Computed values

Crystal & Symmetry & Case & Functional & Remark & Result \\
\hline
(0001) surface of hexagonal La2O3, initially bare, after adsorbing 1.7 HCl per square nanometre & - & reaction HCl(g) → HCl(surface, split or whole), 1.20 nm² supercell & HSE06//r²SCAN+rVV10 & not checked against measurements & mean energy of reaction for building up this coverage from zero -1.93 eV; mean differential reaction energy over the coverage step from 0.8 per nm² to this coverage -2.05 eV \\
amorphous indium gallium zinc oxide with an atomic ratio of In:Ga:Zn = 2:1:3 & - & O atom (bonded to 1 In and 3 Zn; 3.92 Å from the defect) at interstitial H (charge +1; as a hydroxyl; nearest metals Zn at 2.3 Å, Ga at 2.5 Å, Ga at 2.6 Å, In at 2.6 Å and In at 2.9 Å) & DFT (r2SCAN) & such values missed their lab check; a learned potential made the glass & NQCC C_Q for ¹⁷O 0.99 MHz; EFG tensor asymmetry 0.69 \\
hydroxylated w-ZnO(0001) with a bridging OH coverage of 5.6 nm⁻² & - & surface Zn atom (bonded to 5 O, and to Cl of the adsorbate; 0.9 Å below the adsorbate-free surface's top heavy atom) beside intact adsorbed AlCl3, θ = 0.92 nm⁻² & r²SCAN+rVV10 & the slab has an unscreened polarization field; partly dissociated, with a bond stretched by over 18%; at best metastable, as a reacted form is lower; a bond of the surface opens & smallest bond length d(Zn–O) 2.08 Å; length of the longest zinc–oxygen bond 2.22 Å; interatomic distance of the Zn-Cl bond (substrate to adsorbate) 2.63 Å \\
amorphous SiO2 with 4.1 × 10¹⁴ F atoms/cm² & - & etch step (*O)3SiF + HF(g) + HF(g) → (*O)2SiF2 + *OH + HF(g) (HF breaking the Si-O back bond, with a second HF as the proton's relay), attack on the 1.64 Å bond of the Si with pre-reaction bonds to F (1.56 Å) and O (1.61, 1.62, 1.64 Å), in a cell of 1.45 nm² & transition-state theory on r²SCAN+rVV10 & this method missed its lab check on barriers; one patch of a glass that a learned potential made; one site of one small amorphous model; the surface is metastable, as it has a lower form & base-10 logarithm of the first-order rate constant in s⁻¹ for reaction of the adsorbed reactant at 25 °C -2.6; base-10 logarithm of the first-order rate constant in s⁻¹ for reaction of the adsorbed reactant at 250 °C 3.6; base-10 logarithm of the first-order rate constant in s⁻¹ for reaction of the adsorbed reactant at 600 °C 6.8 \\
4H-silicon carbide & P63mc, no. 186 & Mg-B pair (Mg_{Si}–B_{Si}), 4H polytype, charge +1, spin 1, on the quasi-cubic site of Si and the quasi-cubic site of Si, about C1 symmetry, nucleus: C with 3 Si at 1.85 to 1.87 Å and 1 Mg at 2.15 Å, with the most spin & hybrid DFT (HSE06) & - & smallest-magnitude principal value of the ¹³C hyperfine tensor -1.08 MHz; middle principal component of the carbon-13 HFC tensor (ordered by magnitude) -2.21 MHz; largest-magnitude principal component of the carbon-13 HFC tensor 67.0 MHz; core polarisation term of the ¹³C isotropic HFCC -26.8 MHz \\
zincblende SiGe & F-43m, no. 216 & H-C pair (H_{i}–C_{Si}), alloy with ordered site occupancy, spin-only moment 1 μ_B at charge state 0, 0 μ_B at charge state -1, higher-energy metastable configuration at charge state -1 & hybrid DFT (HSE06) & the same atoms are lower as another defect & transition level ε(0/−) measured from the VBM 0.91 eV; transition level ε(0/−) measured down from the CBM 0.18 eV \\
amorphous In-Ga-Zn oxide (In:Ga:Zn = 3:1:1) & - & O atom (bonded to 3 In and 1 Zn; 3.71 Å from the defect) at an O vacancy holding two H (charge 0; as two H on metals; the missing O was bonded to 3 In and 1 Zn; nearest metals In at 2.1 Å, In at 2.1 Å, Zn at 2.3 Å, In at 2.5 Å and Zn at 2.9 Å) & LAK on r²SCAN geometries & such values missed their lab check; a learned potential made the glass & NQCC C_Q for ¹⁷O -2.68 MHz \\
a shorted capacitor of polar (Pca21) ZrO2 (001) between O-ended IrO2(100) electrodes & - & 8 cation planes thick, rutile IrO2 strained to fit the film, single domain, polarization counted from cubic fluorite, polarized from bottom to top, with one O moved from the film's outermost layer into the electrode at the top interface, one per 80 Å², neutral cell & spin-polarized r²SCAN+rVV10 on geometries relaxed without spin & the same calculation in r2SCAN+rVV10 missed its lab check; an electrode reconstructed; the film didn't stay uniform, so its phase and any polarization are only the starting ones & energy cost of moving the O atom from the film into the electrode 5.91 eV \\
initially bare Rh(111), after adsorbing 1.3 Br per nm² & - & 0.75 nm² cell & r²SCAN+rVV10 & from a provisional projection; its electronic state is in doubt; r2SCAN+rVV10's magnetism here may be an artefact & average Br-Rh ICOHP for added Br at an fcc hollow site bonded to 3 Rh -1.79 eV; average ICOBI(Br–Rh) (added Br at fcc site, bound to 3 Rh) 0.28 \\
polar orthorhombic (Pca21) Hf0.5Zr0.5O2 with Ti on 12.5% of the cation sites & - & (111) film at +2% biaxial strain, one quasi-random Hf14Zr14Ti4O64 cell, uniform polarization reversal with the polar and spacer layers swapping roles & HSE06 on r²SCAN+rVV10 geometries & - & theoretical energy band gap (at the transition state) 5.0 eV \\
gaseous Al(EtCp) & - & name: (ethylcyclopentadienyl)aluminium & binary-encounter-Bethe (BEB) theory on G0W0 levels//ωB97X-D3(BJ) & not checked against measurements & rate coefficient for ionization by electron impact (Maxwell–Boltzmann distribution, k_BT_e = 2 eV) 1.4e-15 m³/s; rate coefficient for ionization by electron impact (Maxwell–Boltzmann distribution, k_BT_e = 3 eV) 8e-15 m³/s; rate coefficient for ionization by electron impact (Maxwell–Boltzmann distribution, k_BT_e = 5 eV) 4e-14 m³/s; rate coefficient for ionization by electron impact (Maxwell–Boltzmann distribution, k_BT_e = 10 eV) 1.7e-13 m³/s \\
reaction MoCp(NO)* → Mo(Cp)* + NO* on Mo(111) & - & - & harmonic transition-state theory on rev-vdW-DF2 & this method missed its lab check on barriers; only an estimate, as no saddle converged & lg(k_fwd/s⁻¹) at 200 °C 10.3; lg(k_fwd/s⁻¹) at 300 °C 10.6; lg(k_fwd/s⁻¹) at 400 °C 10.8 \\
a-GaZnO (Ga:Zn = 2:1) & - & O atom (bonded to 2 Ga and 1 Zn; 3.01 Å from the defect) at an O vacancy (charge +2; the missing O was bonded to 2 Ga and 1 Zn; nearest metals Zn at 1.9 Å, Ga at 1.9 Å, Ga at 3.0 Å, Zn at 3.3 Å and Ga at 3.5 Å) & LAK on r²SCAN geometries & such values missed their lab check; a learned potential made the glass & NQCC C_Q for ¹⁷O 3.17 MHz \\
cubic silicon & Fd-3m, no. 227 & potassium interstitial at the 90° Shockley partial, Burgers vector 1/6⟨112⟩, line along ⟨110⟩, glide plane (111), core structure: glide set, with the single-period reconstruction, one defect per 15.4 Å of line & HSE06 on r²SCAN geometries & the same calculation in r2SCAN missed its lab check; the clean core has a lower form, which was corrected for & binding energy to the dislocation (positive = attractive) at a Fermi level 0.1 eV above the VBM 2.83 eV; binding energy to the dislocation (positive = attractive) at a Fermi level 0.98 eV above the VBM 2.61 eV \\
α-alumina & - & Re-for-Al substitution (Re_{Al}), M_tot = 2 μ_B at q = 0, M_tot = 1 μ_B at q = -1 & HISS & - & ΔQ (0/-1) 1.22 amu^½ Å; maximum atomic displacement between charge states 0 and -1 0.09 Å \\
bare Cu(111) slab & - & B atom (in BCl2; bonded to 2 Cl, and to 3 Cu of the surface) of the adsorbed product of the step BCl3 → BCl2* + Cl*, θ = 1.14 nm⁻² & PBEsol ΔSCF on r²SCAN+rVV10 geometries & its lab check passed, but had no case like this; the product may have lower forms & binding energy of the B 1s photoemission line (zero at the Fermi level, calibrated using one measured line) 190.60 eV \\
Mo(CO)6 adsorbed on Si-terminated tetragonal MoSi2(112) precovered with 6.1 Cl per nm² & - & 1.65 nm² cell & rev-vdW-DF2 & this method missed its lab check on clean surfaces; the surface itself rearranges; the search may have missed a lower arrangement of the layer; may include a further rebuilding of the surface & E_ad (negative = bound) -0.50 eV \\
a-InZnO (In:Zn = 1:5) & - & O atom (of those within 4 Å) whose 1s level changes most at an O vacancy holding one H (charge +1) & HSE06 ΔSCF on r²SCAN geometries & not checked against measurements; a learned potential made the glass; some sites include a lasting rearrangement of the glass & site-to-site variation (1σ) in the O 1s core-level shift across 19 sites 0.39 eV \\
a-GaZnO (Ga:Zn = 1:2) & - & O atom (neighbours Ga at 1.90 Å (which has 4 O), Zn at 2.04 Å (4 O), Ga at 2.08 Å (5 O), Zn at 2.09 Å (3 O); 2.98 Å from the defect) at an O vacancy holding one H (charge 0; as H on metal; the missing O was bonded to 4 Zn; nearest metals Zn at 1.5 Å, Zn at 1.6 Å, Zn at 1.8 Å, Zn at 2.4 Å and Zn at 3.5 Å) & LAK on r²SCAN geometries & a learned potential made the glass; this form is never the stable one in HSE06 & s contribution to the local spin moment in the PAW sphere 0.006 electrons; p-projected spin density integrated over the atomic PAW sphere 0.046 electrons \\
β-Si3N4(0001) (NH2: 6.0/nm², NH: 6.0/nm²) & - & reaction N-SiH2Me* + NH3 → N-SiHMe(NH2)* + H2 (co-reactant's ligand exchange; following N-H* + SiH3Me → N-SiH2Me* + H2; the grafted Si is bonded to one NH of the surface), cell area 1.50 nm² & transition-state theory on HSE06-D3(BJ)//r²SCAN+rVV10 & r2SCAN+rVV10 missed its lab check on barriers & log10 of the first-order rate constant in s⁻¹ for barrier crossing from the adsorbed state at 300 °C -2.2; log10 of the first-order rate constant in s⁻¹ for barrier crossing from the adsorbed state at 400 °C -0.2 \\
the aqueous oxidation of the Si-Sn bond of SiH2(OH)-SnH3 (a cluster model of SiGeSn) by HO2⁻ & - & 3 further explicit waters, etchant at 1 mol/L, multistep oxidation & ωB97M-V/C-PCM//B3LYP-D4 & this method missed its lab check & activation free energy at 25 °C (largest rise from the reactants or any earlier minimum) 31.3 kJ/mol; log₁₀(k_TST/s⁻¹) per bond (25 °C, [etchant] = 1 M) 7.3 \\
a-GaZnO (Ga:Zn = 1:5) & - & O atom (bonded to 1 Ga and 2 Zn; 2.99 Å from the defect) at interstitial H (charge -1; as H on metal; nearest metals Zn at 1.7 Å, Zn at 1.8 Å, Zn at 2.9 Å, Zn at 3.0 Å and Ga at 3.1 Å) & LAK on r²SCAN geometries & such values missed their lab check; a learned potential made the glass; usually not the lowest form at this charge & NQCC C_Q for ¹⁷O 4.18 MHz \\
hexagonal tantalum disilicide & P6222, no. 180 & Rh_{i} diffusion & DFT (r2SCAN) & - & magnetic moment of Rh at the transition state 0 Bohr magnetons; relaxation volume at the saddle point 20.1 Å³; closest Rh-Si contact in the saddle-point configuration 2.17 Å; closest Rh-Ta contact in the saddle-point configuration 2.60 Å \\
amorphous indium gallium zinc oxide with an atomic ratio of In:Ga:Zn = 2:3:1 & - & O atom (bonded to 1 In and 2 Ga at 1.87 to 2.14 Å), pristine, quenched model 8 & DFT (r2SCAN) & such values missed their lab check; a learned potential made the glass & NQCC C_Q for ¹⁷O 5.58 MHz; EFG tensor asymmetry 0.19 \\
amorphous HfO2 with 6.7 OH groups/nm² & - & F atom (bonded to C, and to Hf of the surface) of intact adsorbed CF2, θ = 0.84 nm⁻² & r²SCAN ΔSCF on r²SCAN+rVV10 geometries & not checked against measurements; one small patch, and a learned potential made the glass; partly dissociated, with a bond stretched by over 18%; at best metastable, as a reacted form is lower; a bond of the surface opens & F 1s binding energy shift relative to F bonded to C in gas-phase CF2 -5.79 eV; F 1s CLS in the initial-state approximation, relative to F bonded to C in isolated CF2 molecules -3.02 eV; screening contribution to the F 1s binding energy shift with respect to F bound to C in gaseous CF2 -2.77 eV \\
aqueous conversion of [AsO(C2H3O2)2(OH)2]⁻ (trigonal bipyramidal, singlet, ligand bound by 2 carboxyl O) to [As(C2H3O2)2(OH)4]⁻ (octahedral, singlet, ligand bound by 2 carboxyl O) & - & balanced by liquid water; ligand, in any protonation state: acetate & r²SCAN-D4/SMD//B3LYP-D4 with no outer waters & not checked against measurements & standard Gibbs energy difference (products − reactants) at 25 °C 0.6 kJ/mol \\
one adsorbed V atom on an Fe(100) substrate & - & - & RPBE & functionals disagree on its spin & minimum adatom–Fe distance at the TS of the lowest-barrier hop 2.11 Å; elevation above the unadsorbed surface's outermost atom at the activated state of the easiest hop 1.02 Å; Bader partial charge at the lowest-barrier hop's transition state 0.51 e; magnitude of the adatom's Hirshfeld spin moment at the transition state of the lowest-barrier hop 1.96 Bohr magnetons \\
B-Nb2O5 & C2/c & interstitial F & DFT (r2SCAN) & the guest may have taken a host atom's site & d_NN(F–Nb) at q = +4 2.04 Å; d_NN(F–Nb) at q = +3 2.05 Å; d_NN(F–Nb) at q = +2 2.06 Å; d_NN(F–Nb) at q = +1 2.04 Å \\
unsupported 8-cation-layer Hf0.5Zr0.5O2 (210) slab cleaved from the antipolar Pbca phase & - & hkl relative to a 10.0 Å × 5.2 Å × 5.1 Å cell, alternating Hf and Zr cation planes, each surface covered with 3 H2O per 73 Å² cell & r²SCAN+rVV10 & not checked against measurements; sensitive to the arrangement of H & relative change in interlayer spacing from the bulk value for cation layers 7 and 8 (layer 1 at the face with the higher vacuum level) -2.9 % \\
amorphous In-Ga oxide (In:Ga = 1:2) & - & O atom (of a hydroxyl; neighbours Ga at 1.83 Å (which has 4 O), In at 2.19 Å (6 O); H at 0.974 Å; 0.97 Å from the defect) at interstitial H (charge -1; as a hydroxyl; nearest metals Ga at 2.5 Å, In at 2.7 Å, Ga at 2.8 Å, Ga at 3.0 Å and In at 3.1 Å) & HSE06 on r²SCAN geometries & such values missed their lab check; a learned potential made the glass; metals trap two of the electrons, and in HSE06 such forms are almost never as stable as charge +1; the sign means little, as η is near 1 & NQCC C_Q for ¹⁷O -6.79 MHz; EFG tensor asymmetry 0.94 \\
a-GaZnO (Ga:Zn = 1:1) & - & 36 Ga atoms, pristine, quenched model 3 & DFT (r2SCAN) & such values missed their lab check; a learned potential made the glass & average magnitude of the ⁷¹Ga quadrupole coupling constant C_Q over all Ga atoms 16.5 MHz; average absolute nuclear quadrupole coupling constant (C_Q) of ⁷¹Ga for the 28 sites with 4-fold oxygen coordination 15.6 MHz; average absolute nuclear quadrupole coupling constant (C_Q) of ⁷¹Ga for the 8 sites with 5-fold oxygen coordination 19.6 MHz \\
orthorhombic antipolar Hf0.5Zr0.5O2 (space group No. 61, Pbca) containing aluminum on 12.5% of its cation sites and charge-balancing oxygen vacancies on 3.12% of its O sites & - & epitaxial constraint: polar phase (111), biaxial strain 0%, orientation of lowest energy for this phase, 1 SQS, Hf14Zr14Al4O62 & DFT (PBEsol) & not checked against measurements; the polar phase is strongly distorted; a more distorted form of the stress-free polar phase is lower & ΔE vs. polar Pca21 film -0.3 meV per formula unit \\